LaIn3 (Pm-3m), no spin by r²SCAN -> volume 27.1 Å³ per atom
SrAg8Al4 (#139) by r²SCAN -> volume 18.2 Å³ per atom